We ran DFT-r2SCAN on diffusion of the Si self-interstitial along the coincidence interface of tetragonal WSi2(110) with Ta-terminated WC-type TaN(0001) (4:9 lattice match, 0.2° rotation, strains of 3.1% and 2.3% in TaN) (remark: this method missed its lab check; an idealized interface) and found that its point-defect segregation energy from bulk WSi2 (negative if exothermic) is -3.42 eV.

When diffusion of the Si vacancy along the (114)[1-10] symmetric tilt grain boundary in C11b WSi2 is calculated with DFT-PBEsol (remark: not checked against measurements), the point-defect segregation energy from bulk WSi2 (negative if exothermic) is -2.10 eV.